Simulation summary

Q: What does r2SCAN with semicore states give for a Zn atom (bonded to 4 O at 1.90 to 2.19 Å) in In-Ga-Zn oxide (amorphous, 5:1:6 metal atomic ratio) (quenched, defect-free, sample ID 5) (remark: such values missed their lab check; a learned potential made the glass; the sign means little, as η is near 1)?
A: The C_Q (e²qQ/h) of ⁶⁷Zn is -27.2 MHz.

Q: What does rev-vdW-DF2 give for the band of the symmetric Ge-Si stretch of Si bonded to two Ge (one mode per cell) at the reacting site after the step SiH2* → Si* + H2(g) (bridging the two atoms of one dimer (Ge and Ge)) on otherwise H-covered Si(001)-2×1, with its top layer of Ge (2.4 nm² cell) (remark: the product may have lower forms)?
A: The average length of the bonds undergoing the stretching vibration is 2.360 Å.

Q: What does r2SCAN+rVV10 give for the band of the Si-O stretch of OH bonded to Si and Zn (one mode per cell) at the reacting site after the step Zn-O-H* + Hf(NMe2)4 → Zn-O-Hf(NMe2)3* + HNMe2 (earlier: ZnMe2 binds at O-H and loses Me as CH4, then H2O replaces the grafted group's Me with OH, releasing CH4) on hydroxylated α-cristobalite SiO2(101) (single silanols, 4.9 OH/nm²) (cell area 1.6 nm²) (remark: not checked against measurements; the product may have lower forms)?
A: The out-of-plane IR intensity per cell is 72 km/mol.

Q: What does HSE06 on r2SCAN geometries give for an O atom (bonded to 3 Zn; 3.59 Å from the defect) at interstitial H (charge -1; as a hydroxyl; nearest metals Zn at 2.5 Å, Zn at 2.5 Å, Zn at 3.3 Å, Zn at 3.4 Å and Zn at 3.6 Å) in amorphous gallium-zinc oxide (1:5 Ga:Zn) (remark: such values missed their lab check; a learned potential made the glass; it may ionize in a larger cell; metals trap two of the electrons, and in HSE06 such forms are almost never as stable as charge +1)?
A: The ¹⁷O NMR quadrupolar coupling parameter C_Q is 4.89 MHz.

Q: What does optB88-vdW on rev-vdW-DF2 geometries give for an ordered monolayer of the thiol C11H25NS (R-SH → RS* + ½ H2, R = 11-aminoundecyl) on bare W(110) surface (remark: this kind of calculation missed its lab check)?
A: The molecular areal density of lowest energy per molecule (candidates 3.54, 4.04 and 4.72) is 3.54 molecules/nm².

Q: What does r2SCAN give for In_C in cubic diamond (C) (total magnetic moment 1 μB for q = 0 and 0 μB for q = -1) (remark: such values missed their lab check)?
A: The ΔE_rel at q = 0, initial geometry q = -1 is 0.09 eV, the S_HR in charge state 0, from the geometry of charge state -1 is 1.3, the ħΩ (charge 0, 0/-1 configuration coordinate) is 73 meV, the ΔE_rel at q = -1, initial geometry q = 0 is 0.16 eV, the S_HR in charge state -1, from the geometry of charge state 0 is 2.0 and the ħΩ (charge -1, 0/-1 configuration coordinate) is 78 meV.

Q: What does HSE06 give for the (V_O + Zn_Al) complex in alpha-Al2O3 in R-3c (charge 0, spin 1/2, about C1 symmetry, nucleus: Al with 5 O at 1.80 to 1.96 Å, 3.33 Å from the atom with the most spin)?
A: The quadrupole coupling constant C_Q(²⁷Al) is 5.01 MHz, the quadrupole asymmetry parameter is 0.34, the spin-up minus spin-down electron count in the atom's Voronoi cell is 0.105 electrons, the s-orbital spin population in the atom's PAW sphere is 0.004 electrons, the p-orbital spin population in the atom's PAW sphere is 0.010 electrons and the d-orbital spin population in the atom's PAW sphere is 0.008 electrons.

Task: estimate the DD-r2SCAN result for the (Li_Ga + Ge_Ga) complex in hexagonal GaN (ground-state structure at each charge state q) (remark: not checked against measurements).
Answer: algebraically smallest eigenvalue of P_ij, the elastic dipole tensor, in the +1 charge state with E_F at the valence-band edge (positive if the crystal expands) -0.4 eV, middle principal elastic dipole moment at charge +1, Fermi level at VBM (sign convention: positive expands the crystal) 3.3 eV and maximum eigenvalue of the elastic dipole tensor P_ij for q = +1 and E_F = E_VBM (positive = expansive) 6.9 eV

Task: estimate the r2SCAN on r2SCAN+rVV10 geometries result for an N atom (bonded to 2 H and C, and to Ti of the surface) of intact adsorbed MeNH2 on bare C54-phase TiSi2(001) (coverage = 0.64/nm2) (remark: the thin slab distorts; the surface is metastable, as it has a lower form).
Answer: ground-state q_Bader(N) -1.27 e, Q_Bader of N (final state, incl. core-hole charge) -1.31 e and adsorbate Bader electron gain in the core-hole state (overstates charge transfer) 0.41

Task: estimate the r2SCAN with semicore states result for an O atom (bonded to 4 In at 2.09 to 2.30 Å) in In-Ga-Zn oxide (amorphous, 3:2:1 metal atomic ratio) (quenched, defect-free, sample ID 8) (remark: such values missed their lab check; a learned potential made the glass).
Answer: ¹⁷O NMR quadrupolar coupling parameter C_Q 2.80 MHz

Task: estimate the optB88-vdW//rev-vdW-DF2 result for the reaction Rh(MeCp)(chd)* → Rh(cyclo[C(CH2)CHCHCHCH])(chd)* + H* on Rh(111) precovered with 7.6 O per nm² (1.57 nm² cell, chd: 1,3-cyclohexadiene) (remark: the same calculation in rev-vdW-DF2 missed its lab check on clean surfaces' barriers; the layer has a lower arrangement that the search missed; the barrier may be too high, as the path starts above the reactants' lowest state; the layer rearranges into a higher form than its reference, and a lower one may exist; the search may have missed a lower arrangement of the layer; any barrier to entering the layer is left out).
Answer: apparent activation barrier, referenced to the gas-phase reactant -0.23 eV

Task: estimate the r2SCAN result for the complex of an interstitial N atom and a substitutional P_Ru defect in hexagonal Ru in P6_3/mmc (96-site cell, d_pair = 4.45 Å, 1 host neighbor in common, CN(N–Ru) = 6).
Answer: excess relaxation volume of the pair over the two separated defects combined -0.1 Å³, greatest distance moved by a host atom 0.30 Å, N Bader charge -1.08 e, closest N-Ru contact 1.95 Å, P Bader charge -0.33 e and closest P-Ru contact 2.50 Å

Q: What does r2SCAN+rVV10 give for a polar o-phase (Pca21) Hf0.5Zr0.5O2 (100) film with 6 layers of metal ions and vacuum on both sides (polar axis c, Hf and Zr in alternate planes, 1×2 cell, bare, doped with 1 La for Hf and 1 F for O per 51 Å² cell, dopants in the second cation layer at the face with the lower vacuum level before doping) (remark: not checked against measurements)?
A: The E_sol, La from hexagonal La2O3 and HF, monoclinic HfO2 and H2O given off is -0.709 eV per La and the Δ(ΔE_vac) on doping (higher minus lower vacuum-level face of the undoped film) is -0.59 eV.

Q: What does r2SCAN molecular dynamics give for the recoil ejection of SiH from the surface of Si0.5Ge0.5(100)-(2 × 1) with singly H-capped dimer atoms and 0.8 × 10¹⁴ cm⁻² of added O (kick along the outward normal to the group SiH as a whole, which has 1 Si-Si, 1 Si-Ge and 1 Si-O bonds to the surface and whose Si lies 1.38 Å below the highest atom, 1.22 nm² cell at 0 K, one trajectory after a recoil of 11.85 eV)?
A: The peak restoring force on the SiH group is 6.32 eV/Å, the outward normal displacement Δz of SiH at the force maximum is 1.00 Å, the SiH exit angle relative to the normal as it clears the surface is 39 deg, the lateral KE of the ejected SiH as it comes clear is 0.62 eV, the kinetic energy of SiH in its center-of-mass frame as it clears the surface is 0.48 eV and the kinetic energy E_k of the slab as the SiH comes free of the surface is 0.93 eV.

Q: What does G0W0@r2SCAN + r2SCAN relaxation energies give for As_O in ferroelectric orthorhombic HfO2 (site 4a, local environment Hf: 3, O: 1, mean bond length at the site 2.21 Å) (remark: an unsure finite-size correction; the host's gap may be too narrow; not converged with the cell's size; not checked against measurements)?
A: The ε(+7/+5) − E_v is 1.67 eV.

Task: estimate the PBEsol ΔSCF on r2SCAN+rVV10 geometries result for an O atom (bonded to C and Si, and to Si of the surface; O-C 1.45 Å, O-Si 1.99 Å, O-surface Si 1.65 Å) of intact adsorbed Si(OEt)4 on clean β-Si3N4(0001) surface (coverage = 0.67/nm2) (remark: not checked against measurements; the surface is metastable, as it has a lower form; partly dissociated, with a bond stretched by over 18%).
Answer: binding-energy shift ΔE_b of the O 1s photoelectron line from that of O bound to C and Si in gaseous tetraethyl orthosilicate (TEOS) 1.01 eV

Task: estimate the rev-vdW-DF2 + harmonic transition-state theory result for outward diffusion of F at the Si-terminated ZrSi2(021) surface (axes c < a < b, the most weakly bound atom of an adsorbed layer of 4.9 F atoms/nm² (3 per cell), with the others left on the surface, from its most stable site 2.58 to 5.16 Å deep to that up to 2.58 Å deep) (remark: not checked against measurements; the saddle leads to a state with another adatom moved).
Answer: decadic logarithm of the 200 °C rate coefficient in s⁻¹ 7.8, decadic logarithm of the 300 °C rate coefficient in s⁻¹ 8.7 and decadic logarithm of the 400 °C rate coefficient in s⁻¹ 9.3

Q: What does LAK with a full core hole on r2SCAN geometries give for an O atom (neighbours In at 2.05 Å (which has 4 O), In at 2.15 Å (5 O), In at 2.25 Å (5 O), In at 2.38 Å (6 O); 2.63 Å from the defect) at an O vacancy (charge +2; the missing O was bonded to 2 In and 2 Zn; nearest metals Zn at 2.3 Å, In at 2.4 Å, In at 2.4 Å, Zn at 2.7 Å and In at 3.8 Å) in amorphous indium-zinc oxide (5:1 In:Zn) (broadening width 1 eV, energies corrected to reproduce the experimental peak in ZnO) (remark: not checked against measurements; a learned potential made the glass)?
A: The cross section at the 1st of 3 maxima in the O K-edge NEXAFS spectrum is 1.01 Mb, the O K-edge XAS peak cross-section (peak 2 of 3) is 0.50 Mb and the σ_peak (O K-edge XAS, peak 3 of 3) is 0.62 Mb.

Q: What does r2SCAN give for a Zn atom (bonded to 4 O; 3.48 Å from the defect) at an O vacancy (charge +2; the missing O was bonded to 2 In and 2 Zn; nearest metals In at 2.4 Å, In at 2.4 Å, Zn at 2.6 Å, Zn at 3.4 Å and Zn at 3.5 Å) in In-Ga-Zn oxide (amorphous, 2:1:3 metal atomic ratio) (remark: not checked against measurements; a learned potential made the glass; without the cell's charged background, about 0.2 eV higher per unit of positive charge; with the core hole its sign may differ)?
A: The initial-state Zn 1s core-level shift (CLS) from the mean Zn binding energy in the defect-free film is 0.16 eV and the initial-state ΔBE(Zn 1s) vs. the same atom without the defect is 0.23 eV.

Task: estimate the HSE06 on r2SCAN+rVV10 geometries result for antipolar orthorhombic (Pbca) Hf0.5Zr0.5O2 with Lu on 6.25% of the cation sites and compensating vacancies on 1.56% of the O sites (clamped to the polar phase's (001) plane at 0% biaxial strain, in its own lowest orientation, one quasi-random Hf15Zr15Lu2O63 cell) (remark: not checked against measurements).
Answer: energy of the highest filled state with respect to the polar Pca2_1 film's, with the anions as the alignment reference -0.09 eV and conduction-band-minimum shift from the polar Pca21 film's value, anion-aligned 0.02 eV

Q: What does r2SCAN+rVV10 on rev-vdW-DF2 geometries give for an ordered monolayer of the phosphonic acid C6H6F9O3P (R-PO(OH)2 → RPO3H* + ½ H2, R = 1H,1H,2H,2H-perfluorohexyl) on bare Al(111) surface (molecules packed at 3.63 per nm², 1 to a cell) (remark: not checked against measurements)?
A: The work function of the bare surface is 4.17 eV.

Task: estimate the PBEsol on HSE06 geometries result for the (F_i + Nb_Zr) complex in m-ZrO2 (charge -2, spin 1, about C1 symmetry, nucleus: Zr with 7 O at 2.03 to 2.30 Å, 3.39 Å from the atom with the most spin) (remark: hardly checked against measurements for such a metal; the isotropic part is numerically unsure by about 3 MHz; the isotropic part lacks core polarization).
Answer: a_iso(⁹¹Zr) -3.66 MHz

Q: What does harmonic transition-state theory on RPBE//rev-vdW-DF2 give for the reaction Ru(EtCp)2* → Ru(EtCp)* + (EtCp)* on Al-terminated RuAl(100) precovered with 14.9 Al per nm² (surface cell area 1.61 nm²) (remark: the barrier may be too high, as the path starts above the reactants' lowest state; the layer is metastable; the path may rise further; only an estimate, as no saddle converged; may be too fast, as any rise to the separated fragments isn't counted)?
A: The log10 of the reactive sticking coefficient at 300 °C is -29.3.

Task: estimate the r2SCAN result for polar orthorhombic (Pca21) ZrO2 with N on 3.12% of the anion sites and compensating vacancies on 1.56% of the O sites (in-plane lattice fixed to that of the (111)-oriented polar phase under +2% biaxial strain, own lowest-energy orientation, Zr32O61N2 supercell) (remark: not checked against measurements).
Answer: shortest lattice parameter of the pseudocubic cell 5.121 Å, intermediate edge length of the pseudocubic cell 5.139 Å and longest cell edge in the pseudocubic setting 5.328 Å

Q: What does ωB97M-V//ωB97X-D3(BJ) give for the gas-phase ligand exchange Cu(hfac)(vtms) + BH3 → CuH(vtms) + BH2OC(CF3)(CHC(CF3)(O)) (hfac: hexafluoroacetylacetonate, vtms: vinyltrimethylsilane, SiC5H12) (remark: not checked against measurements)?
A: The enthalpy change of the reaction at 298 K is 21.2 kJ mol⁻¹, the reaction Gibbs free energy (T = 100 °C, p = 1 bar) is 6.5 kJ mol⁻¹, the reaction Gibbs free energy (T = 200 °C, p = 1 bar) is 1.6 kJ mol⁻¹, the reaction Gibbs free energy (T = 300 °C, p = 1 bar) is -3.5 kJ mol⁻¹ and the reaction Gibbs free energy (T = 400 °C, p = 1 bar) is -8.7 kJ mol⁻¹.

Q: What does HSE06 on r2SCAN geometries give for an O atom (bonded to 1 In, 1 Ga and 1 Zn; 3.02 Å from the defect) at an O vacancy (charge +2; the missing O was bonded to 2 In, 1 Ga and 1 Zn; nearest metals In at 2.3 Å, Zn at 2.3 Å, In at 2.9 Å, Ga at 2.9 Å and Ga at 3.4 Å) in In-Ga-Zn oxide (amorphous, 2:3:1 metal atomic ratio) (remark: such values missed their lab check; a learned potential made the glass)?
A: The ¹⁷O NMR quadrupolar coupling parameter C_Q is 4.68 MHz.

Q: What does BEEF-vdW on rescaled rev-vdW-DF2 geometries give for C in-diffusion at Sc-terminated ScSi(010) (c < a < b setting, C at 1.7 nm⁻², most stable surface site → most stable subsurface site ≤ 2.15 Å deep) (remark: not checked against measurements; run without spin, though it may be magnetic)?
A: The E_a (overall, without ZPE) is 0.74 eV.

Q: What does rev-vdW-DF2 give for inward hopping of H at the Pt (111) facet (most weakly bound atom of a 10.6 atoms/nm² H adlayer (5 per cell), the rest remaining adsorbed, from its most stable subsurface site within 2.15 Å of the surface to its most stable site at a depth of 2.15–4.3 Å) (remark: not checked against measurements)?
A: The E_a (overall, without ZPE) is 0.24 eV, the zero-point vibrational energy (ZPVE) correction to the barrier height is 0.03 eV and the pre-exp. factor (300 °C) is 6.7e+12 s⁻¹.

Q: What does ωB97M-V//ωB97X-D3(BJ) (ωB97X-V for some structures) give for an intermediate minimum on the potential energy surface for the gas-phase ligand exchange W(CH3)3Br2 + Al(CH3)3 → W(CH3)4Br + Al(CH3)2Br (doublet, old and new bonds both present) (remark: not checked against measurements; strong spin-orbit coupling is left out)?
A: The enthalpy minus the summed enthalpies of the isolated reactants, all at 298 K is -36.6 kJ mol⁻¹.

Q: What does r2SCAN on HSE06 geometries give for the (H_i + Mg_B) complex in zinc-blende BN (charge -1, spin 1/2, about C3v symmetry, nucleus: N with 4 B at 1.56 to 1.57 Å, 3.09 Å from the atom with the most spin) (remark: this charge is never the stable one; in a test radical the isotropic part was over 25% off the all-electron value)?
A: The isotropic hyperfine parameter A_iso of ¹⁴N is 5.58 MHz and the ¹⁴N anisotropic hyperfine constant b (A∥ = a + 2b) is 0.18 MHz.

Task: estimate the LAK on r2SCAN geometries result for an O atom (bonded to 2 In and 2 Ga at 1.88 to 2.36 Å) in amorphous In-Ga oxide (In:Ga = 1:2) (defect-free, quenched sample 6) (remark: such values missed their lab check; a learned potential made the glass).
Answer: ¹⁷O NMR quadrupolar coupling parameter C_Q -2.42 MHz

Q: What does LAK on r2SCAN geometries give for a Zn atom (bonded to 3 O and 1 H; to 3 O without the defect; 1.72 Å from the defect) at two interstitial H from a split H2 (charge 0; as one H on metal and a hydroxyl; the metals nearest to either H are Zn at 1.7 Å, Zn at 1.7 Å, Zn at 2.3 Å, Zn at 2.4 Å and Zn at 2.6 Å) in amorphous indium-zinc oxide (1:5 In:Zn) (remark: such values missed their lab check; a learned potential made the glass)?
A: The C_Q (e²qQ/h) of ⁶⁷Zn is 21.2 MHz.